First-principles data

Crystal & Space group & Case & Theory & Result & experiment \\
\hline
tetragonal LiIn2SbTe2 & I-4m2 & ε_biax = +1.5% in the (110) plane, all other strains zero & r2SCAN meta-GGA & frequency of the lowest Γ-point optical mode (negative values denote imaginary frequencies) 40.54 cm-1 & - \\
Li4NiZn3 & P4/mmm & - & r2SCAN meta-GGA & crystal density 4.386 g/cc; mean nearest-neighbor separation 2.558 Å; a-axis lattice constant 2.984 Å; c 12.02 Å; average nearest-neighbor distance at the 14-coordinate Li site 2.764 Å & - \\
Cd2Zn3Te5 & I-4m2 & +2.4% shear strain between [100] and [001] & M05 & calculated band gap 2.52 eV & Cd0.4Zn0.6Te (alloy, zincblende, F-43m): optical gap 1.7 eV (film, direct, thermally evaporated, annealed at 400 C in Ar, UV-VIS-NIR spectroscopy) \\
La2PtSn3 & Imm2 & - & HSE06 hybrid DFT & average volume per atom 28.0 Å3/atom & - \\